LiNbO3-type ZnGeO3 [R3c] / PBE0 / calculated largest spacing between adjacent energy levels near the Fermi level: 4.332 eV / calculated HOMO-LUMO gap: 4.332 eV
monoclinic ZrAg₂Rb₂S₂Se₂ [C2, No. 5], titanium-for-zirconium substitution, 1 in 4 / DFT-r2SCAN / a: 6.156 angstrom / unit cell dimension b: 13.74 angstrom / cell parameter along the c axis: 6.135 angstrom / mean distance between the dopant and its 4 nearest neighbours: 2.362 angstrom / relative variation of the volume per atom: -1.028 %
BaIrAl4 [Pmma] / HISS / calculated bandgap: 0.00 eV
tetragonal ZnCu₂Au [I4/mmm, No. 139] / DFT-PBEsol (remark: without LO-TO splitting) / highest optical phonon frequency at Γ: 208 cm-1
trigonal W₂Nb₂STe₇ [P3m1, No. 156] / r2SCAN+rVV10 / electronic density of states near the Fermi level (within about 0.4 eV): 0.460 states/eV per atom
tetragonal In₄AsSb₃ [I4̄2m, No. 121] / OFR2 / formation energy from the elements: -0.21 eV atom⁻¹
MgMoN2 [P63/mmc], Ge substituting for Mg, 1 in 8 / DFT-r2SCAN / energy of substitution: 4.94 eV
CrB-type scandium monosilicide [Cmcm, No. 63], (100)-oriented surface, 7.9 Å film / DFT-r2SCAN / electronic density of states near the Fermi level (within about 0.2 eV): 0.843 states/eV per atom